DFT results

[r2SCAN on HSE06 geometries] c-boron nitride, pair made of a B monovacancy and a N monovacancy, charge +2, spin 1, about C3v symmetry: total boron spin population = -0.05 electrons, total nitrogen spin population = 2.05 electrons
[r2SCAN on HSE06 geometries] diamond cubic Si (Fd-3m), B on Si's site next to interstitial Fe, charge +1, spin 2, about Cs symmetry: total boron spin population = 0.08 electrons, total iron spin population = 2.69 electrons, total silicon spin population = 1.23 electrons